IrRh (space group P4/mmm)
functional: PET-OMAD-S (machine-learned potential)
bulk modulus B: 334 GPa

AlB2As3 (space group I-4m2)
functional: PBEsol
average volume per atom: 16.5 A^3/atom